Computed values

- Ru(TMM)(p-cymene)/N<sub>2</sub>H<sub>4</sub> thermal ALD process for Ru on Ru(0001), doses: 10 Pa for 2 s then 100 Pa for 10 s, with 5 s purges, cymene: p-cymene, tmm: trimethylenemethane: a mean-field microkinetic model on r2SCAN+rVV10//rev-vdW-DF2 (worse than guessing on published processes) (remark: this model missed its lab check; the model has no sink for the precursor's carbon, so any that stays limits growth; no sign that the precursor is stable) highest temperature of the ALD window, scanned from 50 to 400 °C 400 °C
- thermal ALD of Mo on Mo(110) from MoHCp(CO)3, then O2, then CH3OH, doses: 10 Pa for 2 s then 100 Pa for 10 s then 100 Pa for 10 s, with 5 s purges: a mean-field microkinetic model on rev-vdW-DF2 (worse than guessing on published processes) (remark: this model missed its lab check; the model has no sink for the precursor's carbon, so any that stays limits growth; no sign that the precursor is stable; saturation is unsure, as dense layers rebuild the surface; rests on which adsorbates are assumed to crowd each other; the precursor may go on decomposing, so the real window may end far lower; the film may be impure) highest temperature of the ALD window, scanned from 50 to 400 °C 400 °C
- thermal atomic layer deposition of Ir by sequential exposure of Ir(111) to (η⁵-C₅H₅)Ir(η⁴-C₄H₆) and O<sub>2</sub>, doses: 10 Pa for 2 s then 100 Pa for 10 s, with 5 s purges: a mean-field microkinetic model on r2SCAN+rVV10//rev-vdW-DF2 (worse than guessing on published processes) (remark: this model missed its lab check; the model has no sink for the precursor's carbon, so any that stays limits growth; no sign that the precursor is stable) highest temperature of the ALD window, scanned from 50 to 400 °C 400 °C
- Rh(acac)3-based thermal ALD of rhodium on rhodium (111) with O<sub>3</sub> as the reactant gas, doses: 10 Pa for 2 s then 100 Pa for 10 s, with 5 s purges, acac: acetylacetonate: a mean-field microkinetic model on optB88-vdW//rev-vdW-DF2 (worse than guessing on published processes) (remark: this model missed its lab check; the model has no sink for the precursor's carbon, so any that stays limits growth; no sign that the precursor is stable) highest temperature of the ALD window, scanned from 50 to 400 °C 400 °C